Within PBEsol, the Cu impurity on the (0001) surface of Ru (space group No. 194) (unreconstructed stepped (01-19) slab, B-type steps (close-packed, triangular microfacet) alternating with A-type, terraces 10.5 Å wide on average, Cu impurity on an outermost-layer Ru site at the centre of the terrace, 8.1 Å of step per impurity) (remark: converged only to about 0.04 eV) is found to have a change in the work function from the clean surface's of 0.00 eV.